DFT results

Mn$_{\mathrm{Nb}}$ (site 2 of 2) in Al$_4$Nb$_3$C$_6$ (R-3m) (1 in 12) was studied in PBEsol, where its density of states N(E) averaged over approximately E$_F$ ± 0.4 eV equals 0.262 states/eV per atom, its spin polarisation in the vicinity of the Fermi level equals 2.09 %, its net μ$_{spin}$ per cell equals 2.599 μB and its highest spin magnetic moment among all atomic sites equals 2.480 μB.